Simulation summary

HfSnSi₂CGe₃ (Cm, monoclinic) was studied in PET-MAD-S 1.6 (machine-learned potential), where its lowest zone-centre optic mode frequency (negative when imaginary) equals 60.23 cm^-1.
c-Zr3N4 (I-43d) (+1% biaxial strain in the (110) plane, other dimensions held) was studied in PBEsol, where its lowest zone-centre optic mode frequency (negative when imaginary) equals 129.7 cm^-1.
Within HSE06+D3(BJ), VTe₂ (P3̄m1, trigonal) ([11̄00]–[0001] shear strain: +3.6%) is found to have a lowest zone-centre optic mode frequency (negative when imaginary) of 103.9 cm^-1.
MoBiAs (C2/m, monoclinic) was studied in r2SCAN, where its lowest zone-centre optic mode frequency (negative when imaginary) equals 45.00 cm^-1.